Calculated properties

We ran r2SCAN on Ni substituting for Zn (next to 1 Al, 8 Au and 5 Zn) in Au5Zn4Al in P4/mmm (1 in 16) and found that its average nearest-neighbor distance at the 14-coordinate dopant site is 2.902 Å and its volumetric strain based on volume per atom is -0.498 %.
We ran r2SCAN on a nickel-for-gold substitution (site 5 of 6) in LaAu₁₀Ag₂ in P-1, #2 (1 in 20) (remark: doubtful: the cells may differ in a second way, such as a distortion that only some of them made, so their differences needn't come from the stated change) and found that its average nearest-neighbor distance at the 14-coordinate dopant site is 3.117 Å.
We ran r2SCAN on a strontium-for-rubidium substitution in Cs₂RbK₂CuSb₂ in R-3m, #166 (1 in 4) (remark: doubtful: the result may have an error that comes from the set-up or the analysis) and found that its average nearest-neighbor distance at the 14-coordinate dopant site is 4.149 Å.
When an aluminum-for-indium substitution in Au₄Zn₃In in Pmma, #51 (1 in 4) is calculated with PBEsol, the average nearest-neighbor distance at the 14-coordinate dopant site is 2.926 Å and the volumetric strain based on volume per atom is -1.300 %.
We ran r2SCAN on a magnesium-for-titanium substitution in Ti₆PdSb in Pm-3, #200 (8.33% Mg) and found that its average nearest-neighbor distance at the 14-coordinate dopant site is 3.003 Å and its volumetric strain based on volume per atom is 1.392 %.
When a sodium-for-zirconium substitution (next to 4 Nb, 4 Zn and 6 Zr) in Zr₄NbZn₃ in P4/mmm, #123 (12.5% Na) is calculated with PBEsol, the average nearest-neighbor distance at the 14-coordinate dopant site is 3.136 Å and the volumetric strain based on volume per atom is -0.080 %.